Simulation summary

Zn2Au4Ba (I4/mmm, #139); r²SCAN; ε_2 at 3 eV excluding the intraband (Drude) term: 8.4; ε_2 at 5 eV excluding the intraband (Drude) term: 4.7
AlGa9Mg2 (P4/mmm, #123); r²SCAN; ε_2 at 3 eV excluding the intraband (Drude) term: 6.4; ε_2 at 5 eV excluding the intraband (Drude) term: 1.5
CrZnMg6O8 (P4/mmm, #123); r2SCAN+U; ε_2 at 0.5 eV excluding the intraband (Drude) term: 4.0; ε_2 at 0.75 eV excluding the intraband (Drude) term: 2.4; ε_2 at 1 eV excluding the intraband (Drude) term: 1.2; ε_2 at 1.25 eV excluding the intraband (Drude) term: 0.52; ε_2 at 1.5 eV excluding the intraband (Drude) term: 0.15; ε_2 at 2 eV excluding the intraband (Drude) term: 0.21
SnRhRuMn (F-43m, #216); r²SCAN; ε_2 at 0.5 eV excluding the intraband (Drude) term: 23; ε_2 at 0.75 eV excluding the intraband (Drude) term: 23; ε_2 at 1 eV excluding the intraband (Drude) term: 24; ε_2 at 1.25 eV excluding the intraband (Drude) term: 19; ε_2 at 1.5 eV excluding the intraband (Drude) term: 18; ε_2 at 2 eV excluding the intraband (Drude) term: 18
Al28Ti (I-43m, #217); r²SCAN; ε_2 at 3 eV excluding the intraband (Drude) term: 9.5; ε_2 at 5 eV excluding the intraband (Drude) term: 2.0
Cu2Pt5Pd2 (C2/m, #12); r²SCAN; ε_2 at 3 eV excluding the intraband (Drude) term: 11; ε_2 at 5 eV excluding the intraband (Drude) term: 4.7
Sn3Pd4Sr2Ge (P-4m2, #115); r²SCAN; ε_2 at 0.5 eV excluding the intraband (Drude) term: 46; ε_2 at 0.75 eV excluding the intraband (Drude) term: 69; ε_2 at 1 eV excluding the intraband (Drude) term: 41; ε_2 at 1.25 eV excluding the intraband (Drude) term: 25; ε_2 at 1.5 eV excluding the intraband (Drude) term: 16; ε_2 at 2 eV excluding the intraband (Drude) term: 7.8
Nb2V3Mo6 (C2/m); r²SCAN; ε_2 at 3 eV excluding the intraband (Drude) term: 22; ε_2 at 5 eV excluding the intraband (Drude) term: 17